Simulation summary

[r²SCAN] trigonal HgBi₂ (112̄0) surface [P3̄m1]: work function = 4.06 eV
[GGA-PBEsol] rhombohedral Cs₂AgCd [R3m]: resistivity at 300 K = 26.8 μΩ cm